Simulation summary

Formula; System; Method; Remark; Segregation energy from the film's middle (negative if favorable) [eV per Zr]
isolated slab of 6 cation layers cleaved from bulk rutile TiO2 (P42/mnm) along the (110) plane; 2×1 lateral cell (38 Å²), no adsorbates, 1 substitutional Zr at Ti sites, dopants in the subsurface cation layer; r²SCAN on r²SCAN+rVV10 geometries; the same calculation in r2SCAN+rVV10 missed its lab check; -0.051
free-standing fluorite-type CeO2 (Fm-3m) nanosheet with (111) faces and 6 cation layers; 1×2 cell, bare, 1 Zr_Ce per 102 Å² cell, dopants in the outermost cation layer; one-shot HSE06 on r²SCAN+rVV10 orbitals and geometries; the same calculation in r2SCAN+rVV10 missed its lab check; 0.189